Simulation summary

Cu diffusion along the coincidence interface of Ru(0001) with bcc Ta(110), CSL-type match of 6:5 surface cells, in-plane rotation 19.5°, Ta strain 0.2% and -1.8%
functional: r²SCAN
remark: this method missed its lab check; an idealized interface; metastable, as the host can rebuild around the defect
energy of the pair of substitutional Cu and a vacancy on Ru sites above the most stable state of Cu there: 1.83 eV
energy of the Cu interstitial or interstitialcy above the most stable state of Cu there: 2.68 eV